We ran r2SCAN+rVV10 on Pt$_2$TeS$_6$ (P$\bar{3}$1m) and found that its electrons per atom (filled shells, Pt 5d) is 8.3, its band centre from the Fermi level (filled shells, Pt 5d) is -5.13 eV, its electrons per atom (filled shells, Te 5s) is 2.0, its band centre from the Fermi level (filled shells, Te 5s) is -12.12 eV, its electrons per atom (filled shells, Te 5p) is 3.0 and its electrons per atom (filled shells, S 3p) is 4.4.